Computed values

Compound & Symmetry & System & Method & Remark & Result \\
\hline
amorphous form of InGaZnO$_4$ & - & In atom (with a share of the trapped electrons; neighbours O at 2.14, 2.17, 2.19, 2.21 and 2.24 Å; nearest metal Ga at 2.74 Å; 4.63 Å from the defect) at interstitial H (charge -1; as a hydroxyl; nearest metals Ga at 2.5 Å, Ga at 2.7 Å, In at 2.8 Å, Ga at 3.2 Å and Zn at 3.2 Å) & r²SCAN & not checked against measurements; a learned potential made the glass; it may ionize in a larger cell; metals trap two of the electrons, and in HSE06 such forms are almost never as stable as charge +1; includes a lasting rearrangement of the glass; without the cell's charged background, about 0.2 eV higher per unit of positive charge; with the core hole its sign may differ & initial-state chemical shift of the In 1s binding energy from its mean in the defect-free film -0.02 eV; initial-state indium 1s core-electron binding energy minus that of the same atom without the defect 0.30 eV \\
clean Si(100)-p(2×2) with buckled dimers & - & one impact of a neutral 35 eV Ar atom, incident along the normal, on a line that passes 1.79 Å from Si at the top and 0.84 Å from Si 1.4 Å below the top, slab at 0 K, at the moment of the greatest force on the projectile & PBEsol on r2SCAN geometries & not checked against measurements; one trajectory, not a mean & potential energy with respect to the substrate at rest and the projectile at infinite separation 10.89 eV \\
adsorbate-free monoclinic HfO$_2$(001) surface & - & ordered monolayer of the thiol C11H24OS (R-SH → RS* + H*, R = 11-hydroxyundecyl, H* on a surface anion), 2.53 × 10¹⁴ molecules/cm², 2 per cell & optB88-vdW on rev-vdW-DF2 geometries & this kind of calculation missed its lab check; such changes were mostly too negative; includes a rearrangement of the surface & coating-induced work function change Δφ from the vacuum level shift under flat-band conditions -1.11 eV \\
orthorhombic ScSi & No. 63 & Sc_Si–V_Si defect complex & r2SCAN + transition-state theory with r2SCAN vibrations & this method missed its lab check on diffusion in compounds; uses lower magnetic states in which it wasn't relaxed & log10 D$_d$ ∥ b (defect diffusivity in cm²/s, T = 300 °C) -32.7 \\
reaction MoH2Cp2* + H* → MoH2(Cp)* + CpH* on Si-terminated hexagonal MoSi2(10-11) & - & - & harmonic transition-state theory on rev-vdW-DF2 & this method missed its lab check on barriers; DFT didn't follow the whole path & log10 of the forward rate constant in s⁻¹ at 200 °C, per site at unit coverages 0.0; log10 of the forward rate constant in s⁻¹ at 300 °C, per site at unit coverages 2.2; log10 of the forward rate constant in s⁻¹ at 400 °C, per site at unit coverages 3.8; base-10 logarithm of the per-site reverse rate constant in s⁻¹ at 300 °C and unit coverages -12.8 \\
a-InZnO (In:Zn = 2:1) & - & O atom (bonded to 1 In and 3 Zn; 2.95 Å from the defect) at an O vacancy (charge 0; the missing O was bonded to 2 In and 2 Zn; nearest metals In at 1.7 Å, Zn at 2.2 Å, In at 2.4 Å, Zn at 2.6 Å and Zn at 3.3 Å) & r²SCAN & not checked against measurements; a learned potential made the glass; with the core hole its sign may differ & initial-state chemical shift of the O 1s binding energy from its mean in the defect-free film -0.17 eV; initial-state oxygen 1s core-electron binding energy minus that of the same atom without the defect 0.07 eV \\
Cu diffusing along the (10$\bar{1}$2)[1$\bar{2}$10] STGB of hcp Ru & - & - & GGA-PBEsol & the same calculation in r2SCAN missed its lab check & [1$\bar{2}$10] diffusion activation energy, migration plus any defect formation 3.95 eV; [10$\bar{1}$$\bar{1}$] diffusion activation energy, migration plus any defect formation 4.17 eV \\
amorphous Si2N2O with 1.7 NH2, 3.4 OH and 3.4 NH per nm² & - & reaction PH2(tBu) → C4H10P* + H* (by P-H scission, with the H going to the surface's N or O, opening one of the surface's Si-N bonds; PH2(tBu) = (tert-butyl)phosphine), 1.18 nm² cell & HSE06-D3(BJ)//r2SCAN+rVV10 & not checked against measurements; its edge-sharing tetrahedra may be unusually reactive; one patch of a glass that a learned potential made; the slab has a lower form & energy of the adsorbed products relative to the separated reactants, with surface annealing -0.61 eV \\